Within RPBE, Cl segregated at the Σ3 (112)[11̄0] symmetric tilt grain boundary in fcc Ir (0.72 nm² per solute atom) (remark: the same calculation in r2SCAN missed its lab check) is found to have a segregation energy at the most stable site, relative to a substitutional site in bulk Ir (negative = favorable segregation) of -1.57 eV.